DFT results

Compound & Symmetry & Case & Functional & Electronic density of states near the Fermi level (within about 0.4 eV) [states/eV per atom] \\
\hline
ordered W$_{0.5}$Mo$_{1.5}$N & P$\bar{4}$m2 & neutral N$_{\mathrm{i}}$ center, 24 atoms/cell & DFT-r2SCAN & 0.508 \\